Q: What does LAK + Landauer transport give for the (115)[1-10] symmetric tilt grain boundary in C11b WSi2 (remark: the same calculation in r2SCAN missed its lab check on pure metals' clean boundaries; sensitive to the cell, as the crystal has few channels)?
A: The RA is 6.81 fΩ m², the mean probability of electron backscattering at the interface is 49.8 % and the specific Landauer conductance (per unit area) is 0.07306 ×10¹⁵ S/m².

Task: estimate the PBEsol on r²SCAN geometries result for amorphous Ru50Zr50 with one Zr atom replaced by Mo (average over sites) (remark: the same calculation in r2SCAN missed its lab check; a learned potential made the glass; only 1 site gave a value; sites were chosen for an easy hop of the host's atom).
Answer: excess activation energy of vacancy-mediated hopping over Zr's own (hop barrier difference less vacancy binding) 0.45 eV

Task: estimate the rev-vdW-DF2 result for the reaction N2H4* → NH2NH* + H* on Mo(110) precovered with 1.1 PhEt per nm² (1.75 nm² cell, PhEt: ethylbenzene).
Answer: length of the breaking N-H bond in the transition state 1.30 Å, imaginary frequency of the transition state (magnitude, rigid slab) 1206 cm⁻¹, transition-state net Bader charge of the adsorbate -0.34 e and ZPE correction to the forward barrier -0.17 eV

Task: estimate the ωB97M-V/SMD//B3LYP-D4 with no outer waters result for the [Hf(SO4)2(H2O)4] species in an aqueous medium (dodecahedral, singlet, ligand bound by 4 sulfuryl O; ligand, in any protonation state: sulfate).
Answer: IAO charge on Hf 1.73 e, average IAO charge per SO4 ligand -1.33 e, average net charge per water ligand from IAO population analysis 0.23 e and net atomic charge of the most positive H from IAO population analysis 0.454 e

Task: estimate the LAK on r²SCAN geometries result for an O atom (bonded to 1 In and 3 Zn; 2.92 Å from the defect) at an O vacancy (charge 0; the missing O was bonded to 2 Ga and 1 Zn; nearest metals Ga at 1.6 Å, Zn at 1.6 Å, Ga at 1.7 Å, Zn at 3.1 Å and In at 3.3 Å) in non-crystalline InGaZnO4 (remark: such values missed their lab check; a learned potential made the glass).
Answer: C_Q(¹⁷O) -1.81 MHz

Task: estimate the PBE0-D3(BJ) result for the gas-phase reaction BF3 + H2S → BF2(SH) + HF (remark: not checked against measurements).
Answer: reaction enthalpy at 298 K 73.3 kJ/mol and entropy of reaction at 298 K and 1 bar 2 J/(mol K)

Q: What does r²SCAN+rVV10 give for a lone Pd ad-atom directly on GaN(10-10), with no layer in between?
A: The shortest distance to an Ga atom at the transition state of the lowest-barrier hop is 2.42 Å, the perpendicular height at the transition state for the most favourable hop, referenced to the clean surface's highest atom is 1.38 Å, the Bader charge at the saddle point of the lowest-barrier hop is 0.03 e and the Hirshfeld spin moment (absolute value) of the diffusing adatom at the top of the lowest hopping barrier is 0.00 μB.

Task: estimate the rev-vdW-DF2 on r²SCAN+rVV10 geometries result for one HF molecule on free-standing pristine monolayer 1H-MoS2 (remark: r2SCAN+rVV10 missed its lab check on the few such cases measured).
Answer: physisorption binding energy E_b (negative for a bound state) -0.152 eV